DFT results

Compound  Symmetry  System  Functional  Remark  Result  experiment
tetragonal AsCsP2Zn4  P4/mmm  -  MS0  -  theoretical lowest direct band-gap energy E_dir 0.247 eV  -
In2HfSiO7  Cm  +1.6% uniaxial strain along [001], other dimensions held  HSE06  -  theoretical lowest direct band-gap energy E_dir 4.434 eV; E_strained − E_unstrained 1.511 meV atom⁻¹; uniaxial stress σ (positive in tension) 2.682 GPa  -
monoclinic HfTe4V2  Cm  -  r2SCAN  doubtful: the gap is so narrow that the bands may be crossed or inverted  theoretical lowest direct band-gap energy E_dir 0.206 eV  -
tetragonal ordered Ga0.6Al0.4As0.4Sb0.6  I-4m2  -  revPBE0  -  theoretical lowest direct band-gap energy E_dir 1.573 eV  -
rhombohedral Se2Sn  R-3m  -  HSE06+D3  doubtful: two programs disagree under rev-vdW-DF2  theoretical lowest direct band-gap energy E_dir 1.481 eV  Se2Sn (CdI2 type, P-3m1): smallest direct gap 1.62 eV (single crystal, 300 K, forbidden direct transitions, optical absorption edge)
monoclinic Ba4I2PbSe  P2/m  -  HSE06  -  theoretical lowest direct band-gap energy E_dir 0.157 eV  -
monoclinic ordered Sn0.25Ge0.75Se0.75Te0.25  Pm  +2.4% biaxial strain in the (001) plane  PBE0@PBE  -  theoretical lowest direct band-gap energy E_dir 1.800 eV  -
sanmartinite (O4WZn)  -  at 5 GPa  DSH  -  theoretical lowest direct band-gap energy E_dir 5.271 eV  -
RbKH2I4  I422  -  HSE06  -  theoretical lowest direct band-gap energy E_dir 4.697 eV  -
trigonal Cd2PbSeTe2  P3m1  -  LC-ωPBE  -  theoretical lowest direct band-gap energy E_dir 5.492 eV  -
rhombohedral AsAu3BiNa2Rb  R3m  -  ωB97X  -  theoretical lowest direct band-gap energy E_dir 4.466 eV  -
monoclinic C3H9ClSn  P21/m  at 1 GPa  mBJ  -  theoretical lowest direct band-gap energy E_dir 6.471 eV  -